DFT results

Q: What does LAK on r2SCAN geometries give for an O atom (bonded to 1 In, 2 Ga and 1 Zn; to 2 Ga and 1 Zn without the defect; 3.04 Å from the defect) at an O vacancy (charge 0; the missing O was bonded to 2 In and 2 Zn; nearest metals Zn at 1.7 Å, In at 2.2 Å, In at 2.6 Å, Zn at 3.0 Å and Ga at 3.1 Å) in amorphous 1:1:2 indium-gallium-zinc oxide (remark: such values missed their lab check; a learned potential made the glass)?
A: The ¹⁷O C_Q is 3.36 MHz.